Simulation summary

formula & case & functional & remark & result \\
\hline
the gas-phase reaction Hf(N(CH3)2)3Cp + Si(NH2)4 → Hf(NHSi(NH2)3)(N(CH3)2)3 + CpH & second reactant: a molecular model of an amino group; surface modeled: silicon nitride & transition-state theory with Eckart tunneling on r2SCAN-D4//ωB97X-D3(BJ) & not checked against measurements; another of the model's groups binds in the highest saddle, which may lie too low & log10(k_∞/cm³ molecule⁻¹ s⁻¹) at 100 °C -23.9; log10(k_∞/cm³ molecule⁻¹ s⁻¹) at 200 °C -22.4; log10(k_∞/cm³ molecule⁻¹ s⁻¹) at 300 °C -21.3; log10(k_∞/cm³ molecule⁻¹ s⁻¹) at 400 °C -20.6 \\
pre-reactive complex for gas-phase ligand exchange between Ta(CH₃)₃Cl₂ and BH₃ to form TaH(CH₃)₂Cl₂ and BH₂CH₃ & singlet state & PW6B95-D3(BJ)//ωB97X-D3(BJ) & not checked against measurements & enthalpy relative to the separated reactants at 298 K -65.9 kJ/mol \\